| Crystal | Space group | Case | Functional | Computed largest gap near E_F [eV] | Computed occupied-unoccupied gap [eV] |
|---|---|---|---|---|---|
| Cd5MgS6 | R3 | - | RS-DDH | 2.869 | 2.869 |
| ordered Cd0.4Zn0.6S0.6Se0.4 | Imm2 | neutral sulfur self-interstitial, 30-atom supercell | HISS | 2.513 | 2.513 |